Simulation summary

bare (0001)-oriented β-Si3N4 surface, surface N atom (bonded to 3 Si, and to Si of the adsorbate; 1.5 Å below the adsorbate-free surface's top heavy atom) beside the adsorbed product of the step SiCl3* → SiCl2* + Cl* (earlier: Si2Cl6 dissociates at its bond to SiCl3; SiCl3 = trichlorosilyl), adsorbed at a surface density of 0.67 × 10¹⁴ per cm²; r2SCAN+rVV10 (remark: the surface is metastable, as it has a lower form; the product may have lower forms); minimum N–Si bond length: 1.79 Å; distance from N to its farthest bonded Si neighbor: 1.85 Å; bond length between surface N and adsorbate Si: 1.93 Å